First-principles data

Q: What does SevenNet-0 (machine-learned potential) give for F replacing O (FO) (next to 2 Bi and 1 In) in Bi1 In1 O4 (No. 13) (1 out of 16)?
A: The substitution energy is -1.89 eV.

Task: estimate the r2SCAN meta-GGA result for a neutral Pd-on-Zr antisite in ZrPdSb (Pnma) (24-atom cell).
Answer: average displacement of first-nearest-neighbor atoms away from the defect site 0.014 Å and largest displacement of a host atom 0.183 Å

Q: What does HSE06 hybrid DFT give for Al2 Ga3 P4 Sb1 (No. 160)?
A: The computed bandgap energy is 0.65 eV.

Q: What does DFT (PBEsol) give for a neutral B interstitial defect (B$_{i}$) in Co1 Pd8 (No. 139) (27-site supercell, μ_Pd at the Pd-rich limit)?
A: The formation energy is -0.56 eV.

Task: estimate the TASK result for a neutral Bi vacancy (VBi) (4-fold site) in Bi4 Mg5 Sr1 (No. 164) (40-atom supercell).
Answer: computed widest gap in the density of states around E$_F$ 1.085 eV and computed E$_{LUMO}$ − E$_{HOMO}$ 0.000 eV

Q: What does r2SCAN meta-GGA give for La5RuSn2 (Pbam)?
A: The E$_f$ is -0.72 eV atom⁻¹.

Task: estimate the HSE06 hybrid DFT result for the Al5 Ni1 Rh6 (010) surface (No. 65) (18.8 Å thick film) (remark: doubtful: it includes the strain energy of another functional's geometry).
Answer: γ$_{surf}$ 2.25 J/m^2

Q: What does PBEsol+DMFT give for Al3 Cu2 Ni1 Zr3 (No. 189)?
A: The computed bandgap energy is 0.00 eV.

Q: What does BEEF-vdW give for a slab cut parallel to the (11-20) plane of Au1 Cu1 Pd1 Sn2 (around 9 Å in thickness, indices relative to the ordered structure's axes, outermost Sn exchanged for Bi)?
A: The electron work function is 4.49 eV.

Q: What does r2SCAN meta-GGA give for Al1 Co2 Ge1 (No. 225)?
A: The electronic density of states near the Fermi level (within about 0.4 eV) is 0.307 states/eV per atom, the spin polarization near the Fermi level is 37.19 % and the largest local magnetic moment (spin contribution) is 0.802 Bohr magnetons.

Task: estimate the HSE06 hybrid DFT result for Ni replacing Pd (NiPd) in As2 Pd1 Y2 (No. 186) (1 out of 8).
Answer: electronic density of states near the Fermi level (within about 0.4 eV) 0.135 states/eV per atom

Q: What does r2SCAN meta-GGA give for a neutral Te-on-Sb antisite (site 3 of 3) in a sheet of ScSbSe2Te (30-atom cell) (remark: doubtful)?
A: The cell spin magnetic moment is 0.333 Bohr magnetons and the largest local magnetic moment (spin contribution) is 0.107 Bohr magnetons.